{"compound": "Hf2TiCrC4", "space_group": "C2/m", "system": "(010) surface, 6.3 Å film", "method": "GGA-PBEsol", "calculated band gap [eV]": 0.0}
{"compound": "BaMgCu2", "space_group": "R-3m", "method": "HSE12s", "calculated band gap [eV]": 0.0}
{"compound": "RuCo2Al3", "space_group": "P4/mmm", "method": "r²SCAN", "calculated band gap [eV]": 0.0}
{"compound": "CuGeNO", "space_group": "Pmc2_1", "method": "HSE", "calculated band gap [eV]": 2.3}
{"compound": "ScMnRuSi2", "space_group": "I-4m2", "system": "(100) surface, 3.9 Å film", "method": "HSEsol", "calculated band gap [eV]": 0.0}
{"compound": "AgCu5", "space_group": "P4/mmm", "system": "(110) slab, d_slab = 7.5 Å", "method": "HISS", "calculated band gap [eV]": 0.0}
{"compound": "Na4UO5", "space_group": "I4/m", "system": "(001) surface, 4.6 Å film", "method": "HISS+SOC", "calculated band gap [eV]": 4.5}
{"compound": "RbScS2", "space_group": "R-3m", "system": "(11-20) slab, d_slab = 5.7 Å", "method": "DFT-LDA", "calculated band gap [eV]": 1.4}
{"compound": "K2AgAuS2", "space_group": "C2/m", "system": "(010) slab, d_slab = 6.3 Å", "method": "r²SCAN", "calculated band gap [eV]": 2.6}
{"compound": "Ga2BP3", "space_group": "P3m1", "system": "(11-20) surface, 3.6 Å film", "method": "HSE", "calculated band gap [eV]": 2.5}
{"compound": "CaMgP2Te5Se", "space_group": "P1", "method": "PBE0", "calculated band gap [eV]": 2.7}
{"compound": "Ca5MgTe6", "space_group": "C2/m", "method": "SG4", "calculated band gap [eV]": 1.5}
{"compound": "RhPdBi4", "space_group": "P4/mmm", "system": "(101) slab, d_slab = 3.9 Å", "method": "DFT-LDA", "calculated band gap [eV]": 0.0}
{"compound": "V4Rh5", "system": "(100) film, ~8 Å thick ({110} of the parent cubic lattice), outermost Rh replaced by Ir", "method": "r²SCAN", "calculated band gap [eV]": 0.0}
{"compound": "Fr4HfTe4", "space_group": "Fmm2", "method": "PBE0", "calculated band gap [eV]": 3.5}
{"compound": "TaVMo2S6Se2", "space_group": "Pm", "method": "HSE06+D3(BJ)", "calculated band gap [eV]": 0.0}
{"compound": "Co2PtNi3", "space_group": "Amm2", "system": "(010) slab, d_slab = 6.4 Å", "method": "r²SCAN", "calculated band gap [eV]": 0.0}
{"compound": "NbMo2Pt2Si6", "space_group": "Cm", "method": "HSE", "calculated band gap [eV]": 0.0}
{"compound": "Co3Ag2Al", "space_group": "C2/m", "system": "(100) slab, d_slab = 12.2 Å", "method": "PBEsol+DMFT", "calculated band gap [eV]": 0.0}
{"compound": "HfPd2Ag", "space_group": "P4/mmm", "system": "(110) slab, d_slab = 7.2 Å", "method": "HSE12s", "calculated band gap [eV]": 0.0}
{"compound": "Ca3CuN2O", "space_group": "P4/mmm", "system": "(110) slab, d_slab = 9.8 Å", "method": "HISS", "calculated band gap [eV]": 0.0}
{"compound": "Pd8Zn2As", "space_group": "Immm", "method": "HSE", "calculated band gap [eV]": 0.0}
{"compound": "VOF", "space_group": "P41212", "system": "(001) surface, 6.1 Å film", "method": "HSE12", "calculated band gap [eV]": 3.1}
{"compound": "NbAg", "space_group": "Pm-3m", "method": "GGA-PBEsol", "calculated band gap [eV]": 0.0}